Computed values

r2SCAN run on Ca₂Pt₃As (space group R3̄m, rhombohedral) finished: worst-axis resistivity scaling figure of merit ρ0 × λ = 19.2 ×10⁻¹⁶ Ω m²
r2SCAN run on PdAu₂Ga₃ (space group Pmc2₁, orthorhombic) finished: plasma frequency ωp = 5.28 eV, rms Fermi velocity ⟨v_F²⟩^(1/2) = 9.16 ×10⁵ m/s, interconnect figure of merit ρλ = 17.4 ×10⁻¹⁶ Ω m², ωp,min = 3.40 eV, largest principal plasma frequency = 6.04 eV, ρλ product along the best axis = 13.5 ×10⁻¹⁶ Ω m²
r2SCAN run on La₁₂Fe₂In₃ (space group I4/mmm, tetragonal) finished: In 5s electron count per atom (filled states) = 1.2, occupied In 5s band center relative to the Fermi level = -5.29 eV, In 5p electron count per atom (filled states) = 2.2, occupied In 5p band center relative to the Fermi level = -1.27 eV
r2SCAN run on HfZrSi (space group Ima2, orthorhombic) finished: DOS(EF) = 0.42 per eV per atom
r²SCAN+rVV10 run on K10O3Br4 (space group I4/mmm) finished: E_f = -1.6 eV atom⁻¹
r2SCAN run on Ta₃Nb₃Sb₂ (space group Pmm2, orthorhombic) finished: plasma frequency ωp = 2.41 eV, rms Fermi velocity ⟨v_F²⟩^(1/2) = 3.66 ×10⁵ m/s, interconnect figure of merit ρλ = 32.3 ×10⁻¹⁶ Ω m², ωp,min = 2.38 eV, largest principal plasma frequency = 2.45 eV, ρλ product along the best axis = 30.9 ×10⁻¹⁶ Ω m²
r²SCAN+rVV10 run on LiSrSb (space group Pnma, orthorhombic) finished: shear modulus μ = 29.3 GPa, tensile modulus = 69.7 GPa, transverse contraction ratio = 0.19, density = 4.41 g/cm^3, bulk modulus (K) = 36.8 GPa, universal elastic anisotropy index = 0.28
r2SCAN run on Zn₃Al₅ (space group P1̄, triclinic) finished: dNN(Zn–Zn) = 2.59 Å, shortest Zn–Al bond length = 2.60 Å
r2SCAN run on Y₄ScRh₅ (space group P4/mmm, tetragonal) finished: E_f = -0.9 eV atom⁻¹
r2SCAN run on KEuSiS4 (space group P21) finished: compression modulus = 23 GPa
r2SCAN run on Sc₂Au₄ZnSn (space group R3̄m, rhombohedral) finished: ε1 at 633 nm = -11, absorptive part ε2 of the complex permittivity for 633 nm light = 17
r2SCAN run on HfP2O7 (space group P-1) finished: splitting of the top two valence bands = 0.00 eV
r2SCAN run on Ti₂PtAgAl₂ (space group P6̄m2, hexagonal) finished: mean atomic volume = 16 Å³/atom
r²SCAN+rVV10 run on C₁₂H₇FO₃ (space group P1̄, triclinic) finished: electron mass 16° off the a-axis = 3.5 m_e, electron mass 25° off the [110] direction = 5.3 m_e, electron mass 6° off the [111] direction = 9.8 m_e
r2SCAN run on NiCu₂Zn₃ (space group P4/mmm, tetragonal) finished: magnetisation μ0M = 0.019 T, spin polarization P at the Fermi energy = 5 %
r2SCAN run on NbCo₅ (space group F4̄3m, cubic) finished: EFG tensor eigenvalue Vzz for Nb = 0.00 ×10²¹ V/m²